* Ca₂CuO₃ (space group Immm, No. 71), -1% (100) biaxial strain: CHGNet 0.3.0 (machine-learned potential) energy relative to the unstrained structure 2.187 meV/atom, avg. in-plane stress (+ = tension) -2.732 GPa
* SrPb₂Bi (space group P4/mmm, No. 123), -1.6% (110) biaxial strain: PET-OMat-S (machine-learned potential) lowest q = 0 optical phonon frequency ν_opt (minus sign if imaginary) 28.48 cm⁻¹
* CsKSe (space group R3̄m, No. 166): PBEsol (remark: doubtful) hole effective mass (harmonic mean over directions) 3.020 m_e
* CsScCdF₆ (space group P312, No. 149): PBEsol (remark: doubtful) hole effective mass (harmonic mean over directions) 6.706 m_e
* Tl₂HgSiSe₄ (space group I4̄2m, No. 121), at 1 GPa: HSE06 theoretical direct gap Eg,dir 1.364 eV
* SrSbAs₂ (space group C2/m, No. 12): vdW-DF2 ΔHf -0.53 eV/atom
* K₂LiSb (space group R3m, No. 160): WC electron effective mass m* 0.14 m_e
* ordered In₀.₅Ga₀.₅P (space group Cmmm, No. 65), at 3 GPa: r2SCAN+D3(BJ) volume 23.0 Å^3/atom